First-principles data

With GGA-PBEsol, we obtain for YSc2InN4 (space group C2/m) a Debye temperature from elastic constants of 651.2 K.
Calculations on the (100) surface of CsKS (space group P4/nmm) (slab thickness = 7.6 Å) with HSE06 yield an electron affinity χ of 1.1 eV.
Calculations on the (100) surface of Cs2AgCuBr6 (space group I4/mmm) (slab thickness = 3.7 Å) with SOGGA yield an ionization energy of 5.8 eV.
Calculations on Rh2Ga2Ge (space group C2/m) with PBEsol+DMFT yield a largest long-lived d-shell local moment in the paramagnetic state of 0.055 μB, a largest instantaneous d-shell moment m_inst of 1.169 μB and a quasiparticle mass enhancement factor m*/m_b of 1.063.